According to DD-PBE0 on HSE06 geometries, the F-N pair (F_O–N_O) in rutile GeO₂ [P4₂/mnm, No. 136] (charge +1, spin 1/2, about C2v symmetry, nucleus: Ge with 4 O at 1.81 to 1.89 Å, 1 N at 1.89 Å and 1 F at 2.07 Å, 1.89 Å from the atom with the most spin, mean of 2 alike) has a CQ(⁷³Ge) of 44.6 MHz and a site spin magnetisation (Voronoi-cell integration) of -0.008 electrons.